First-principles data

Crystal  Space group  Theory  Mean polar LO phonon energy [meV]
RbAuSe  Cmcm  r²SCAN+rVV10 and r²SCAN  13
hexagonal β-cuprous thiocyanate  -  r²SCAN  18
La₄Cu₄O₄SeS₃  P4mm  r²SCAN  40
CoIn(BO₃)₂  R3̄  r²SCAN+U  68
CdSiN₂  Pna2₁  r²SCAN  77
CaBi₂Te₄  R3̄m  r²SCAN+rVV10 and r²SCAN  15
Ba₂Ca₂Sb₂O  I4/mmm  r²SCAN+rVV10 and r²SCAN  25
WSeS  P-6m2  r²SCAN+rVV10 and r²SCAN  32